Computed values

Compound & Space group & System & Functional & Remark & Result \\
\hline
TiRu & Pm-3m & V_Ru–N complex, N coordinated by 1 Ru and 4 Ti, vacancy formation energy included, N referenced to N$_2$ gas and removed Ru to elemental Ru & RPBE on rescaled r²SCAN geometries & not checked against measurements & dissolution energy neglecting zero-point vibrations 1.10 eV; solution energy including r2SCAN zero-point energy 1.13 eV \\
AlTa$_2$C & P6$_3$/mmc & Na-for-Ta substitution (NaTa) & optB86b-vdW on r²SCAN geometries & not checked against measurements & heat of solution of sodium (references: bulk Na and bulk Ta) 3.02 eV \\